Simulation summary

Q: What does GGA-PBEsol give for Bi2CaMg2N6Zn in P1, #1 (remark: doubtful: the gap is so narrow that the bands may be inverted)?
A: The reciprocal of the direction-averaged inverse hole effective mass is 0.869 m₀.

Q: What does LDA give for Hf5Ni in P4/mmm, #123 (remark: doubtful: it includes the strain energy of another functional's geometry)?
A: The formation enthalpy is -0.1 eV per atom.